DFT results

Task: estimate the PBEsol on HSE06 geometries result for mercury at the gallium position (Hg(Ga)) in zincblende gallium(III) phosphide (space group F4̄3m) (charge 0, spin 1/2, about Cs symmetry, nucleus: P with 3 Ga at 2.32 to 2.35 Å and 1 Hg at 2.48 Å, 4.05 Å from the atom with the most spin, mean of 2 alike) (remark: probably depends on the cell's size; sensitive to the k-mesh).
Answer: local spin population from Voronoi analysis 0.040 electrons

Q: What does LAK on r²SCAN geometries give for an O atom (bonded to 2 Ga and 1 Zn; 2.68 Å from the defect) at an O vacancy (charge 0; the missing O was bonded to 2 Ga and 1 Zn; nearest metals Ga at 1.5 Å, Ga at 1.7 Å, Ga at 3.5 Å, Ga at 3.6 Å and Zn at 3.6 Å) in amorphous Ga-Zn mixed oxide with a molar Ga-to-Zn ratio of 1:1 (remark: such values missed their lab check; a learned potential made the glass; includes a lasting rearrangement of the glass)?
A: The ¹⁷O quadrupolar coupling constant C_Q is 4.61 MHz.

Q: What does r²SCAN on r²SCAN+rVV10 geometries give for an O atom (bonded to H and C, and to Hf of the surface; accepting an H bond from N, donating an H bond to O) of intact adsorbed EtOH on amine-functionalized monoclinic HfO₂(001) bearing 3.8 bridging NH₂ and 3.8 bridging OH groups per square nanometer (θ = 0.95 nm⁻²) (remark: the surface is metastable, as it has a lower form)?
A: The Bader effective charge of oxygen in the ground state is -1.26 e, the QTAIM charge of O in the presence of the core hole, including the hole's charge is -0.81 e and the Bader electron gain ΔN of the adsorbate in response to core ionization (overestimates the transferred charge) is 0.17.

Task: estimate the rev-vdW-DF2 result for solid Zr(C17H29)(C7H7) (C17H29 has SMILES CC(C)(C)c1cc(C(C)(C)C)[c-](C(C)(C)C)c1, C7H7 has SMILES C1=CC=C[CH-]C=C1) (molecular crystal, SG P21/c, 4 f.u./primitive cell).
Answer: average length of the Zr–C bonds 2.426 Å, intermolecular d_min(H···H) 2.08 Å, intermolecular d_min(C···C) 3.32 Å and smallest intermolecular C–H separation 2.85 Å

Task: estimate the harmonic transition-state theory on RPBE//rev-vdW-DF2 result for the reaction SiH3CH3* → SiH2CH3* + H* on Si-terminated tetragonal MoSi2(112) precovered with 3.6 (Cp) per nm² (supercell area of 1.65 nm²) (remark: the layer rearranges into a higher form than its reference, and a lower one may exist; the search may have missed a lower arrangement of the layer).
Answer: log₁₀(k_−1/s⁻¹), reverse step, per site with θ = 1 for each reacting adsorbate, T = 300 °C 4.3 and log10 of the reactive sticking coefficient at 300 °C, neglecting site blocking by the layer -20.1

Q: What does transition-state theory on r²SCAN+rVV10 give for a single Co adatom on Mg(0001) (remark: this method missed its lab check on barriers; the search for paths was incomplete; only a scale, as the barrier is under 3 kT)?
A: The per-path rate constant for hopping in the lowest-barrier direction at 25 °C is 2.9e+11 s⁻¹, the per-path rate constant for hopping in the lowest-barrier direction at 100 °C is 4.4e+11 s⁻¹, the per-path rate constant for hopping in the lowest-barrier direction at 250 °C is 7.1e+11 s⁻¹ and the per-path rate constant for hopping in the lowest-barrier direction at 400 °C is 9.2e+11 s⁻¹.

Task: estimate the LAK + Landauer transport result for fcc-Ir bicrystal with interstitial C at the asymmetric Σ27 (1 4̄ 1)/(1̄1 4̄ 5) interface, 35.4° misorientation (site ranked 3 of 148 by stability with a machine-learned interatomic potential (1 = most stable), 1.06 solute atoms/nm²) (remark: the same calculation in r2SCAN missed its lab check on pure metals' clean boundaries; the solute changed the boundary's structure).
Answer: additional specific resistance due to the solute 0.063 fΩ m², area-normalized resistance 0.712 fΩ m², mean electron reflection probability for incidence from the (1 4̄ 1) grain 59.1 %, mean electron reflection probability for incidence from the (1̄1 4̄ 5) grain 58.4 % and Landauer conductance per unit cross-sectional area 0.8257 ×10¹⁵ S/m²

Q: What does rev-vdW-DF2 give for the band of the antisymmetric deformation of GeH3 bonded to Si (mixed with the antisymmetric deformation of GeH3 bonded to Sn; 2 modes per cell) at the reacting site after the step Ge2H6(g) → GeH3* + GeH3* (at the two atoms of one dimer (bare Si and bare Sn)) on otherwise H-terminated Si(001)-2×1 (2.4 nm² surface cell) (remark: the product may have lower forms)?
A: The intensity-weighted harmonic frequency ΣI_iω_i/ΣI_i is 847 cm^-1.

Task: estimate the LDA + Kubo-Greenwood on PBEsol geometries result for titanium atoms randomly occupying copper lattice sites in copper (Cu) (space group Fm3̄m) (concentration of 5.8 per 100 host sites, no thermal vibrations, isotropic average).
Answer: residual resistivity ρ_0 66.5 μΩ·cm and specific residual resistivity of the defects ρ_0/c 12 μΩ cm per % of sites

Q: What does r²SCAN+rVV10 give for the reaction Ga-O-H* + GaMe3 → Ga-O-GaMe2* + CH4 (next cycle's ligand exchange; following O-H* + GaMe3 → O-GaMe2* + CH4 and then O-GaMe2* + H2O → O-GaMe(OH)* + CH4 and then O-GaMe(OH)* + H2O → O-Ga(OH)2* + CH4; the grafted Ga is bonded to one O and one OH of the surface) on OH-terminated α-cristobalite SiO₂(101) with 4.9 OH nm⁻² as single silanols (cell area 1.63 nm²) (remark: the starting surface has a lower form)?
A: The Hirshfeld charge at the TS geometry of the H atom taking part in the reaction is 0.06 e, the Hirshfeld charge at the TS geometry of the Ga atom taking part in the reaction is 0.45 e, the Hirshfeld charge at the TS geometry of the C atom taking part in the reaction is -0.21 e, the post-reaction HOMO level of the slab relative to E_vac (any gaseous by-product removed) is -6.75 eV and the vacuum-aligned lowest empty level of the slab after reaction and purge of any gaseous product is -1.58 eV.

Q: What does HSE06 on r²SCAN geometries give for an O atom (bonded to 3 In and 1 Zn; 2.95 Å from the defect) at an O vacancy holding one H (charge +1; as H on metal; the missing O was bonded to 1 In and 2 Ga; nearest metals Ga at 1.6 Å, In at 2.5 Å, Ga at 2.8 Å, Ga at 2.8 Å and In at 3.2 Å) in amorphous In-Ga-Zn oxide (In:Ga:Zn = 2:3:1) (remark: such values missed their lab check; a learned potential made the glass; includes a lasting rearrangement of the glass)?
A: The ¹⁷O quadrupolar coupling constant C_Q is 2.77 MHz.

Q: What does r2SCAN give for hafnium at the aluminum position (Hf(Al)) in InAlP₂ (space group P4̄m2)?
A: The no. of unpaired e⁻ (charge +1) is 0.0 and the no. of unpaired e⁻ (charge 0) is 1.